First-principles data

crystal; space group; system; method; remark; formation energy [eV/atom]
YAl2Ge2; #164; -; DFT-PBE; -; -0.4
ZnCdC2O6; #148; (1,1) superlattice; SevenNet-l3i5+D3(BJ) (machine-learned potential); -; -1.4
Mg2SnSiO6; #146; -; DFT-PBE; doubtful: it includes the strain energy of another functional's geometry; -2.3
ordered AlSb0.5As0.5; #115; (1,1) superlattice; PET-OMAD-S+D3(BJ) (machine-learned potential); -; -0.2
Sc4AlGaN6; #123; (1,1) superlattice; SevenNet-0 (machine-learned potential); -; -1.5
BaSrZr2O6; #123; -; LAK; doubtful: it includes the strain energy of another functional's geometry; -3.6
IrCo2Pt; #12; -; SevenNet-0 (machine-learned potential); -; 0.0
MnFeNi2; I-4m2; -; DFT-PBEsol; not the ground state; 0.1
BiSbSe3; #9; -; MACE-MPA-0 (machine-learned potential); -; -0.3
V6NiSi; #200; (1,1) superlattice; DFT-PBE; doubtful: it includes the strain energy of another functional's geometry; -0.3
YAuSn; #186; -; PET-OMat-S (machine-learned potential); -; -0.8
WAl5; #182; -; WC; doubtful: it includes the strain energy of another functional's geometry; -0.2
ZrPdSi2; #31; -; PET-OMAD-S (machine-learned potential); -; -0.7
CeLaTa2Se2; #99; -; DFT (LDA); -; -0.6
MnFeCoNi; #59; (1,1) superlattice; DFT-PBEsol; doubtful: it includes the strain energy of another functional's geometry; 0.1
LiInAu2B4C4; #164; (2,2) superlattice; vdW-DF-cx; doubtful: it includes the strain energy of another functional's geometry; 0.3
MgScAu6; #187; (1,1) superlattice; DFT-r2SCAN; -; -0.5
PdNiGeSi; #6; -; DFT-r2SCAN; doubtful: it includes the strain energy of another functional's geometry; -0.4
ScSbSeTe2; -; two-dimensional crystal; DFT (LDA); doubtful: it includes the strain energy of another functional's geometry; -0.6
Pb5SnS6; #12; -; PET-OMat-S (machine-learned potential); -; -0.5
LiCuSb; #186; -; SevenNet-0 (machine-learned potential); doubtful: it relaxed to a cell whose proportions differ from the given one's by over 8%; -0.3
MgSiS3; -; two-dimensional crystal; DFT-r2SCAN; doubtful: it includes the strain energy of another functional's geometry; -0.7
SrMnO3; P63/mmc; -; DFT (LDA); doubtful: it includes the strain energy of another functional's geometry; -2.7
Ru4Ir2CoNi; #59; (2,2) superlattice; DFT (LDA); doubtful: it includes the strain energy of another functional's geometry; 0.1